{"formula": "RhPrSi", "sg": "P4/nmm, #129", "xc": "SevenNet-0 (machine-learned potential)", "atomic volume [Å^3/atom]": 20.6}
{"formula": "Ag4KCsRb2S4", "sg": "C2/m, #12", "case": "+2% biaxial strain in the (100) plane, other dimensions held", "xc": "DFT-HSE06", "calculated bandgap energy [eV]": 1.32}
{"formula": "Zn2RuCa", "sg": "P4/mmm, #123", "xc": "SOGGA11", "lowest ω_opt(Γ) (< 0 if imaginary) [cm^-1]": 113.5}
{"formula": "AuCaBa2", "sg": "P4/mmm, #123", "xc": "AM05", "electronic DOS in a window of about ±0.2 eV centered on the Fermi energy [states/eV per atom]": 1.062, "mean Fermi speed [10⁵ m/s]": 3.139}
{"formula": "Al3W", "sg": "Pm-3m, #221", "xc": "DFT-PBEsol", "remark": "without LO-TO splitting", "highest phonon wavenumber at q = 0 (without LO–TO splitting) [cm^-1]": 351}
{"formula": "LiNiBa2", "sg": "R3m, #160", "xc": "vdW-DF-C09", "lowest ω_opt(Γ) (< 0 if imaginary) [cm^-1]": 42.91}
{"formula": "Cu2AgI4", "sg": "I-4, #82", "xc": "DFT-HSE06", "electronic DOS in a window of about ±0.2 eV centered on the Fermi energy [states/eV per atom]": 0.664}
{"formula": "Cd4MgSe2Te3", "sg": "R3m", "xc": "DFT-PBEsol", "remark": "doubtful: the gap is so narrow that the bands may be inverted", "CBM effective mass [m_e]": 0.06}
{"formula": "Mo2Nb", "sg": "Cmcm, #63", "xc": "DFT-HSE06", "lowest ω_opt(Γ) (< 0 if imaginary) [cm^-1]": 142.6}
{"formula": "Ga2PtRuTi2", "sg": "P-6m2, #187", "xc": "DFT (LDA)", "atomic volume [Å^3/atom]": 14.3}
{"formula": "Ga3Ag", "sg": "P4/mmm, #123", "xc": "SG4", "atomic volume [Å^3/atom]": 17.0}
{"formula": "ZnSrS2O8", "sg": "P-3m1, #164", "xc": "DFT-PBEsol", "atomic volume [Å^3/atom]": 13.2}